According to r2SCAN+rVV10 with HSE06 band edges, the MgMoN2(0001)/BaCu2O2(100) interface has a valence band offset ΔE_v (positive if lower in BaCu2O2) of 2.01 eV and a conduction band offset ΔE_c (positive if lower in BaCu2O2) of 0.71 eV.
At the r2SCAN+rVV10 level, P-4m2 InGaSb2(112) [zincblende (110)] on F-43m CdSe(110), fit 2 (remark: not checked against measurements) shows a valence band offset ΔE_v (positive if lower in CdSe) of 1.38 eV and a conduction band offset ΔE_c (positive if lower in CdSe) of 0.31 eV.
According to r2SCAN+rVV10 with HSE06 band edges, the InSb(111)A/cubic HfO2(111) interface has a valence band offset ΔE_v (positive if lower in HfO2) of 4.19 eV and a conduction band offset ΔE_c (positive if lower in HfO2) of -1.16 eV.
According to HSE06, the CuInSe2(101)/CuGaSe2(101) interface, fit 2 (remark: not checked against measurements) has a valence band offset ΔE_v (positive if lower in CuGaSe2) of 0.05 eV and a conduction band offset ΔE_c (positive if lower in CuGaSe2) of -0.58 eV.
At the r2SCAN+rVV10 with HSE06 band edges level, the cubic CdSe(110)/InP(110) interface shows a valence band offset ΔE_v (positive if lower in InP) of -0.44 eV.
According to HSE06, the CdTe(110)/ZnSnSb2(110) interface (remark: not checked against measurements) has a valence band offset ΔE_v (positive if lower in ZnSnSb2) of -0.83 eV and a conduction band offset ΔE_c (positive if lower in ZnSnSb2) of 0.11 eV.
According to r2SCAN+rVV10 with HSE06 band edges, the Zn2V2O7(021)/In4Sn3O12(100) interface has a valence band offset ΔE_v (positive if lower in In4Sn3O12) of -0.03 eV and a conduction band offset ΔE_c (positive if lower in In4Sn3O12) of 0.64 eV.
At the r2SCAN+rVV10 level, the ZnGeAs2(100)/Ge(100) interface, fit 2 (remark: this method missed its lab check) shows a valence band offset ΔE_v (positive if lower in Ge) of -0.17 eV and a conduction band offset ΔE_c (positive if lower in Ge) of 0.06 eV.